DFT results

Formula & Symmetry & System & Theory & Result & observed \\
\hline
VCrNiAl7 & I4/mmm, tetragonal & - & r²SCAN & rigidity modulus 97 GPa; modulus of elasticity in tension 230 GPa & - \\
ZnTi(BO3)2 & R-3, rhombohedral & compare: mixture & PBE & E_g (PBE) 2.64 eV & - \\
Sm7Tl6Si2 & Cmmm, orthorhombic & - & a learned potential, harmonic, on a structure that the potential relaxed and DFT didn't & MLIP-predicted lowest ω_opt(Γ) (< 0 if imaginary) 24 cm-1; highest Γ-point phonon frequency without LO-TO splitting (machine-learning potential) 450 cm-1; lowest vibrational wavenumber among modes that double the unit cell (machine-learned force field, negative when imaginary) -6 cm-1; frequency of the most unstable phonon mode with a machine-learned interatomic potential (negative, or 0 if all modes are stable) -6 cm-1; highest phonon frequency from a machine-learned interatomic potential 453 cm-1 & - \\
NaFeF4 & P21/c, monoclinic & - & r2SCAN+U & max. AM spin splitting 0.14 eV; average altermagnetic spin splitting 0.017 eV; stabilization energy of the best altermagnetic state over the best non-altermagnetic state -0.1 meV per magnetic atom & - \\
CaVH4 & P4/mmm & - & r²SCAN & E_form -0.37 eV per atom & - \\
Cs2Zn(SeO3)2 & R-3m, rhombohedral & - & HSE06 & theoretical lowest direct bandgap 5.94 eV & - \\
Sc3V2F15 & Amm2, orthorhombic & - & r2SCAN+U & atomic volume 15.8 Å³ per atom & - \\
Cs2NaCo(CN)6 & Fm-3m, cubic & - & HSE06 & theoretical energy band gap 6.90 eV & - \\
Be2B2O5 & C2/c, monoclinic & - & r²SCAN & magnetization M 0.00 μ_B/atom & - \\
Cs2CoFeS4 & Imm2 & - & r2SCAN+rVV10 & magnetization M 0.12 μ_B/atom & - \\
CuMn3Te3Br & P63/mmc & - & r²SCAN & magnetization M 0.00 μ_B/atom & - \\
Au4BrCl3 & Pmm2, orthorhombic & gap: HSE06, wavelength: 589, thickness: 500 & an independent-particle absorption spectrum (r2SCAN+D4, shifted to HSE06's gap) & Abbe's number 14.2 & - \\
PH3S & P-1, triclinic & - & r2SCAN+D4 & E_form -0.08 eV per atom & - \\
Na6LiSe3F & P63mc, hexagonal & - & r²SCAN & magnetization M 0.00 μ_B/atom & - \\
Ba2CeLuO6 & Pm, monoclinic & - & r²SCAN & theoretical energy band gap 2.31 eV & - \\
LiPb2O2Cl & Cmc21, orthorhombic & - & r2SCAN+rVV10 & magnetization M 0.00 μ_B/atom & - \\
MnFe2V3O12 & Cc, monoclinic & - & r2SCAN+U & atomic volume 10.3 Å³ per atom & - \\
La2GaAlO6 & R-3, rhombohedral & - & DD-r2SCANH with spin-orbit coupling & theoretical energy band gap 6.65 eV & - \\
FeWO4 & Pc, monoclinic & - & r2SCAN+U & calculated density 6.67 g/cc; formation energy with respect to competing phases 66 meV/atom & FeWO4 (ferberite, P2/c): density 7.51 g/cm³ \\
Cs2TeO3 & P321, trigonal & - & PBE & magnetization M 0.00 μ_B/atom & - \\
B2 HfIr & Pm-3m, cubic & no spin & r²SCAN & E_form -0.93 eV per atom & HfIr (phase not stated): formation enthalpy -196.1 kJ/mol (crystal structure not reported) \\
TaCo3B2 & Cmmm & no spin & PBE & theoretical energy band gap 0.00 eV & - \\
CuBeAs & F-43m, cubic & - & AFQMC on cohesion (against r2SCAN) & AFQMC correction to the cohesive energy -0.14 eV per atom & - \\
CuTiF6 & P4/mmm, tetragonal & - & HSE06 & atomic volume 16.6 Å³ per atom & - \\